First-principles data

Q: What does r²SCAN give for Zr$_5$Ru$_6$Sb in Immm?
A: The 4d orbital population per Zr atom (occupied states) is 2.9, the centroid of the occupied Zr 4d PDOS (E$_F$ = 0) is -3.31 eV, the 4d orbital population per Ru atom (occupied states) is 7.4, the centroid of the occupied Ru 4d PDOS (E$_F$ = 0) is -3.08 eV, the 5s orbital population per Sb atom (occupied states) is 1.4 and the centroid of the occupied Sb 5s PDOS (E$_F$ = 0) is -11.49 eV.

Task: estimate the r2SCAN+U result for RbGaVF$_6$ in P312.
Answer: energy above hull (E$_{hull}$) 19 meV/atom and density ρ 3.54 g cm⁻³

Task: estimate the r2SCAN shifted to the HSE06 gap result for Na$_2$Cu(CO$_3$)(PO$_4$) in P2$_1$/m.
Answer: calculated absorption onset relative to the band gap 0.03 eV, threshold energy for direct absorption of 10 per micrometer 2.43 eV, direct contribution to the absorption coefficient at 589 nm 0.00 per μm and limiting efficiency of a 0.5-micrometre-thick solar cell based on the direct absorption spectrum 15.8 %

Task: estimate the r²SCAN result for Y$_2$PtSn in P2$_1$/m.
Answer: stiffness coefficient c$_{46}$ -2.1 GPa

Q: What does r²SCAN give for CaZr$_4$Ir$_5$ in P4/mmm?
A: The reflectance (λ = 450 nm) is 39 %, the reflectance (λ = 550 nm) is 40 %, the reflectance (λ = 633 nm) is 51 % and the reflectance (λ = 650 nm) is 54 %.

Task: estimate the r²SCAN result for Zr$_6$FeZn in I4/mmm.
Answer: 4d orbital population per Zr atom (occupied states) 3.2, centroid of the occupied Zr 4d PDOS (E$_F$ = 0) -1.46 eV, 3d orbital population per Fe atom (occupied states) 6.8, centroid of the occupied Fe 3d PDOS (E$_F$ = 0) -1.71 eV, 3d orbital population per Zn atom (occupied states) 9.9 and centroid of the occupied Zn 3d PDOS (E$_F$ = 0) -7.40 eV

Task: estimate the r²SCAN result for TiNbCrIr in F-43m.
Answer: total DOS at the Fermi energy calculated with SOC 0.25 per eV per atom and atomization energy per atom with SOC 5.65 eV/atom

Q: What does r2SCAN+U give for YMo$_2$F$_{11}$ in Ibam?
A: The E$_f$ is -3.2 eV/atom.

Q: What does HSE06 give for CeBr$_2$ in R3m?
A: The calculated smallest direct band-gap energy E$_g$,dir is 1.50 eV.

Task: estimate the r2SCAN+U shifted to the HSE06 gap result for Zn5Co19O32 in R3m.
Answer: refractive index n (λ → ∞) 2.35, electronic contribution to the dielectric constant 5.53, real part of the complex refractive index at 589 nm 2.47, Δn (long-wavelength limit) 0.001, birefringence at a wavelength of 589 nm 0.002 and Abbe number (ν$_d$) 14

Task: estimate the r²SCAN result for Li$_2$CaMg$_2$Si$_2$ in R-3m.
Answer: E$_f$ -0.4 eV/atom

Q: What does r2SCAN+rVV10 give for CuPtTe$_4$ in P2/m?
A: The volume-normalized absorption cross section of a small nanosphere in water (400–700 nm) is 18 μm²/μm³ and the volume-normalized absorption cross section of a small nanosphere in water (700–1350 nm) is 5.8 μm²/μm³.

Q: What does r²SCAN give for Sr2Cu3AuSn4 in P-4m2?
A: The electric field gradient V$_{zz}$ at Sr is 1.49 ×10²¹ V/m², the EFG asymmetry (Sr) is 0.00, the magnitude of the Sr quadrupole coupling constant is 11.0 MHz and the highest zero-field quadrupole resonance frequency of the Sr nuclei is 1.83 MHz.

Q: What does r²SCAN give for Sc2RuGaC in P4/mmm?
A: The width of the photon-energy range with hyperbolic dispersion is 0.00 eV and the average interband ε₂ between 800 and 2500 nm is 16.

Q: What does r2SCAN+rVV10 give for C10H16Br3HgN in P-1?
A: The 2p orbital population per C atom (occupied states) is 3.0, the occupied C 2p band centre relative to the VBM is -4.45 eV, the 4p orbital population per Br atom (occupied states) is 5.6 and the occupied Br 4p band centre relative to the VBM is -0.88 eV.

Q: What does r²SCAN give for Hf$_3$ZrZn$_2$ in P4/mmm?
A: The E$_f$ is -0.1 eV/atom.

Task: estimate the r²SCAN result for Y$_3$Mg$_3$Zn$_2$Ga in P-62m.
Answer: DOS at E$_F$ 0.63 per eV per atom

Q: What does r2SCAN+rVV10 give for C9H8CuN4O3 in P-1?
A: The mean atoms-in-molecules (AIM) basin volume for Cu is 9.3 Å³, the mean atoms-in-molecules (AIM) basin volume for C is 10.0 Å³, the mean atoms-in-molecules (AIM) basin volume for O is 14.4 Å³, the mean atoms-in-molecules (AIM) basin volume for N is 15.8 Å³ and the mean atoms-in-molecules (AIM) basin volume for H is 6.0 Å³.

Q: What does r2SCAN+U give for NaSrCrO$_4$ in P2$_1$/m?
A: The J$_s$ is 0.11 T.

Task: estimate the r2SCAN+rVV10 result for Pb$_5$SnS$_6$ in C2/m.
Answer: electron effective mass 0.17 mₑ

Task: estimate the r2SCAN+rVV10 result for Tl$_3$BiI$_4$Br$_2$ in C2.
Answer: closest Bi–Br contact distance 2.91 angstrom, closest Bi–I contact distance 3.07 angstrom and closest Tl–Br contact distance 3.23 angstrom

Q: What does r²SCAN give for MgMn$_2$Rh$_3$ in P4/mmm?
A: The volume per atom is 14 Å^3/atom.

Q: What does r²SCAN give for La$_2$AgBiS$_5$ in Pnma?
A: The occupied Bi 6s band centre relative to the VBM is -10.01 eV, the 6p orbital population per Bi atom (occupied states) is 2.2, the 3p orbital population per S atom (occupied states) is 4.7 and the occupied S 3p band centre relative to the VBM is -2.53 eV.

Task: estimate the r²SCAN result for Nb$_3$W$_2$Mo$_2$ in R-3m.
Answer: interband contribution to ε$_2$ at 0.5 eV 74, interband contribution to ε$_2$ at 0.75 eV 40, interband contribution to ε$_2$ at 1 eV 32, interband contribution to ε$_2$ at 1.25 eV 30, interband contribution to ε$_2$ at 1.5 eV 30 and interband contribution to ε$_2$ at 2 eV 25